Computed values

Formula, Space group, System, Functional, Result
ordered Cs0.5K0.5Br0.5I0.5, "P4mm, tetragonal", (100) in-plane biaxial strain of -1%, PBEsol, calculated band gap 3.91 eV
Li7VAs4, "C2/c, monoclinic", -, r2SCAN, energy of formation -0.80 eV per atom
NbMo5, "Cmmm, orthorhombic", -, PBEsol, density of states within about 0.2 eV of the Fermi level 0.523 states/eV per atom
Ag3Au5, I4/mmm, +1% biaxial strain in the (110) plane, PBE, "energy relative to the unstrained cell 1.031 meV/atom; mean in-plane stress, positive in tension 0.846 GPa"
TaRu3, "Pm-3m, cubic", -, PET-MAD-S 1.6 (machine-learned potential), longitudinal speed of sound in a polycrystal 5.000 km/s; transverse speed of sound in a polycrystal 2.419 km/s; elastic Debye temperature 331.4 K
MnHg2Pb2, "Fmmm, orthorhombic", -, PBEsol, volume 25.2 Å³ per atom
ZrVP2Cl2, -, 2D slab, LDA, net moment 0.15 μB per atom
ordered AlP0.2As0.8, "R3m, rhombohedral", (0001) in-plane biaxial strain of +1%, PBEsol, "hole mass (harmonic mean over directions) 0.285 m_e; energy relative to the unstrained cell 2.183 meV/atom; mean in-plane stress, positive in tension 1.586 GPa"